Calculated properties

Crystal; Symmetry; Method; Shear modulus [GPa]; Young's modulus [GPa]
YAsS; Pnma; r2SCAN meta-GGA; 60; 146
SrOs3Ir3As4; P-6m2; GGA-PBE; 71; 190
LiMgNi4Ge2; P4/mmm; r2SCAN meta-GGA; 50; 135
BiThTe; P4/nmm; r2SCAN+rVV10; 32; 83
NiPtCl6; R-3; r2SCAN+rVV10; 30; 76
Sc2Co3Si; P63/mmc; r2SCAN meta-GGA; 65; 169
BaPb2IF5; P4/nmm; r2SCAN+rVV10; 19; 49
LaAu2Al; Cmcm; GGA-PBE; 20.7; 58
Rb2Hg3Te4; P42/mcm; r2SCAN+rVV10; 8; 20
LaAu2; P6/mmm; r2SCAN meta-GGA; 16; 44
HfV2Ga4; I4/mmm; r2SCAN meta-GGA; 97; 238
AlGe2TaO6; R3; r2SCAN meta-GGA; 25; 62